DFT results

- CrHf4N6Nb in P-3m1, +2.4% axial strain in the [0001] direction: GGA-PBEsol average transverse strain -0.764 %
- SSeTi in P-3m1, +1.6% axial strain in the [11-20] direction: PBE+D3(BJ) DOS within ~0.2 eV of E_F 0.272 states/eV per atom, energy difference ΔE with respect to the unstrained lattice 1.789 meV atom⁻¹, axial stress under uniaxial loading (tensile positive) 1.916 GPa